Computed values

a 3-atom Sb cluster on Ru(0001), with a quarter layer of O in hcp hollows (2×2), lowest form found, unreacted with the surface | r2SCAN+rVV10 (remark: this method missed its lab check; rests on an intact structure that is metastable against reacting with the surface; the slab's magnetism may be an artefact) | energy to detach one atom as an isolated adatom 0.12 eV
a 3-atom Mn cluster on Al(111), lowest form found, unreacted with the surface | DFT-PBEsol (remark: the same calculation in r2SCAN+rVV10 missed its lab check; rests on an intact structure that is metastable against reacting with the surface) | energy to detach one atom as an isolated adatom 1.23 eV
a 6-atom Cu cluster on bare InP(110), lowest form found, unreacted with the surface | DFT-PBEsol (remark: the same calculation in r2SCAN+rVV10 missed its lab check; an atom lies within the surface; may include a change of the surface itself; includes the cost of raising sunken adatoms to the surface; includes a change of depth between the clusters; the intact adatom is only metastable; rests on an intact structure that is metastable against reacting with the surface; the flat form isn't level) | energy to detach one atom as an isolated adatom 0.99 eV
a 5-atom Fe cluster on bare MgO(100), lowest form found, unreacted with the surface | rev-vdW-DF2 (remark: the same calculation in r2SCAN+rVV10 missed its lab check; a larger cell may hold a lower, longer shape) | energy to detach one atom as an isolated adatom 2.20 eV